Computed values

formula & space group & case & method & remark & theoretical direct gap Eg,dir [eV] \\
\hline
β-Zn2V2O7 & C2/m & -3% biaxial strain in the (001) plane & DFT-PBEsol & doubtful: it relaxed to a cell whose proportions differ from the given one's by over 8% & 1.914 \\